Simulation summary

Compound  Space group  Functional  Atomic volume at 300 K with phonon contributions (PBEsol) [Å^3/atom]
tetragonal Ti$_2$Ac$_2$As$_2$O$_3$  I4/mmm  PBEsol, at 300 K with vibrations  18.28